First-principles data

aqueous cleavage of the Ge-O bond of Ge(GeH3)3-OH (a cluster model of germanium) by HF2⁻, microsolvated by 3 extra waters, 1 mol/L etchant, associative route
functional: ωB97M-V/C-PCM//B3LYP-D4
remark: this method missed its lab check
Gibbs energy barrier at 25 °C (largest rise from the reactants or any minimum reached first): 61.0 kJ/mol
log10 of the Eyring rate per bond in s⁻¹ (25 °C, 1 mol/L of etchant): 2.1

cleavage of the Si-N bond in SiF₃-NHSiH₃ (a Si3N4 model cluster) by aqueous F⁻, 1 further explicit water, etchant at 1 mol/L, an alternative to the lowest path found, associative path
functional: DLPNO-CCSD(T)/CBS//B3LYP-D4 plus ωB97M-V/SMD solvation
remark: this method missed its lab check; with so few waters the separated reactants lie too high, so the etchant seems too reactive; ωB97M-V's Si-N barriers are far below those from measured etch rates
Gibbs energy barrier at 25 °C (largest rise from the reactants or any minimum reached first): 88.3 kJ/mol